harmonic transition-state theory on optB88-vdW//rev-vdW-DF2 predicts that the reaction Hf(NH3)Br* → Hf(NH3)* + Br* on Hf/N-terminated HfN(100) (remark: the same calculation in rev-vdW-DF2 missed its lab check on barriers; a lower minimum than the products' lies just after the saddle) has a common logarithm of the rate constant of the back reaction in s⁻¹ per site, at 300 °C and unit coverages of 12.5.
HISS gives Ga vacancy point defect near the junction of GaN(0001) and Al0.5Ga0.5N lattice-coherent with it in the plane (d = 6.2 Å from interface 1 into GaN, (0001) Ga-face of GaN abutting Al0.5Ga0.5N, NN: 4 N) (remark: one site in one model; a metastable level in HSE06; the defect moves or rebonds away from this site; a broken-symmetry spin state; the same calculation in HSE06 missed its lab check) an ε(+2/+1) − E_VBM, GaN of 0.36 eV.
harmonic transition-state theory on r2SCAN+rVV10//rev-vdW-DF2 gives the decomposition of surface-bound IrF5 to surface-bound IrF4 and fluorine adatom on Ir(100) (remark: the same calculation in rev-vdW-DF2 missed its lab check on barriers) a log10 of the forward rate coefficient in s⁻¹ at 200 °C of 7.0, a log10 of the forward rate coefficient in s⁻¹ at 300 °C of 8.1, a log10 of the forward rate coefficient in s⁻¹ at 400 °C of 8.9 and a common logarithm of the rate constant of the back reaction in s⁻¹ per site, at 300 °C and unit coverages of 3.7.
optB88-vdW//rev-vdW-DF2 predicts that the bond-breaking step that turns adsorbed Al(CH3)2Cl2 into adsorbed Al(CH3)2Cl plus chlorine adatom on Al/Ru-terminated RuAl(110) (remark: this method puts whole depositions too far uphill; a bond is so stretched that an adsorbate may be little more than its pieces) has a ΔE_rxn (species adsorbed separately) of -0.34 eV.
HSE06 gives Ti on Mg's site next to a vacancy of O in MgO (Fm-3m) (charge +1, spin 1/2, about C2v symmetry, nucleus: O with 6 Mg at 2.09 to 2.11 Å, 4.67 Å from the atom with the most spin, mean of 2 alike) a smallest-magnitude principal value of the ¹⁷O hyperfine tensor of 2.13 MHz, a principal component of A(¹⁷O) with the second-largest magnitude of 2.20 MHz, a principal component of A(¹⁷O) with the largest absolute value of 2.77 MHz and a core spin-polarisation contribution to A_iso(¹⁷O) of -0.19 MHz.
PBEsol on r2SCAN geometries gives dissolved Hf in Ru2Al3 (I4/mmm) (rich limits set by the pure elements or spontaneous vacancies, ignoring other compounds) (remark: the same calculation in r2SCAN missed its lab check; this route is in doubt) a Ru-rich equilibrium activation enthalpy of diffusion via V_Ru, with its most stable site as the zero of energy of 8.11 eV, an equilibrium activation energy Q for diffusion via Al vacancies in the Ru-rich limit, measured from its lowest-energy site of 3.38 eV, an equilibrium activation energy Q for diffusion via Ru vacancies in the Al-rich limit, measured from its lowest-energy site of 3.64 eV and an Al-rich equilibrium activation enthalpy of diffusion via V_Al, with its most stable site as the zero of energy of 4.50 eV.
HSE06 on r2SCAN geometries gives an In atom (bonded to 5 O; 3.68 Å from the defect) at interstitial H (charge +1; as a hydroxyl; nearest metals In at 2.6 Å, Zn at 2.6 Å, In at 2.6 Å, In at 2.7 Å and In at 3.2 Å) in amorphous In-Zn oxide (In:Zn = 1:1) (remark: such values missed their lab check, which had only other elements; a learned potential made the glass) a ¹¹⁵In NMR quadrupolar coupling parameter C_Q of 302 MHz.
ωB97X-D3(BJ) gives the gas-phase ligand exchange SnCl4 + SiF4 → SnCl3F + SiClF3 a ΔS‡(298 K, 1 bar) relative to separated reactants on the singlet surface of -153.9 J/(mol K) and a ZPE(TS) − ΣZPE(isolated reactants) for the singlet path of 1.6 kJ/mol.
transition-state theory with Eckart tunneling on ωB97M-V//ωB97X-D3(BJ) predicts that the gas-phase ligand exchange TiHBr3 + SiH4 → TiH2Br2 + SiH3Br (remark: not checked against measurements) has a log10 of the per-collision reaction probability at 100 °C in the high-pressure limit of -17.2, a log10 of the per-collision reaction probability at 200 °C in the high-pressure limit of -14.4, a log10 of the per-collision reaction probability at 300 °C in the high-pressure limit of -12.5 and a log10 of the per-collision reaction probability at 400 °C in the high-pressure limit of -11.2.
r2SCAN predicts that O on F's site next to O on F's site in CaF2 (Fm-3m) (charge +2, Cs but nearly C2v symmetry, local vibrational mode: the only one, mainly a stretch of O-O) has a mode frequency (harmonic) of 1519 cm^-1 and a harmonic frequency with ¹⁸O replacing ¹⁶O at both O sites of the defect of 1432 cm^-1.
r2SCAN ΔSCF predicts that an O atom (neighbours Ga at 1.86 Å (which has 4 O), In at 2.02 Å (4 O), In at 2.34 Å (5 O); 1.7 Å from the defect) at an O vacancy (charge +2; the missing O was bonded to 2 In and 1 Ga; nearest metals In at 1.6 Å, Ga at 2.6 Å, In at 2.6 Å, Ga at 3.1 Å and Ga at 3.6 Å) in amorphous In-Ga-O with In:Ga = 1:2 (remark: not checked against measurements; a learned potential made the glass; includes a lasting rearrangement of the glass; without the cell's charged background, about 0.2 eV higher per unit of positive charge) has an O 1s core-level binding energy shift relative to the O average in the defect-free film of 0.18 eV.
optB86b-vdW on r2SCAN geometries gives Ag migration by the vacancy mechanism in V2N (P-31m) (on V's site, paired with a vacancy of V, rich limits set by the pure elements or spontaneous vacancies, ignoring other compounds) (remark: the same calculation in r2SCAN missed its lab check; diffusion in real samples may be far faster) a Q with thermal equilibrium vacancies (V-rich limit) of 5.06 eV and a Q with thermal equilibrium vacancies (N-rich limit) of 3.42 eV.